compound & space group & system & theory & remark & result \\
\hline
alpha-As2Se3 & - & C at an interstitial site & r²SCAN+rVV10 & - & nearest-neighbour C–Se distance, charge state +2 1.83 Å; nearest-neighbour C–Se distance, charge state 0 1.78 Å; nearest-neighbour C–Se distance, charge state -1 1.83 Å; nearest-neighbour C–As distance, charge state -2 1.87 Å \\
2H-MoSe2 & #194 & C at an interstitial site & r²SCAN+rVV10 & this charge state isn't settled & nearest-neighbour C–Se distance, charge state -2 1.87 Å \\
2H-WSe2 & - & C substitutional on W & DD-RSH-CAM & - & nearest-neighbour C–Se distance, charge state -2 1.96 Å; off-centre displacement of the C atom at charge -2 1.52 Å \\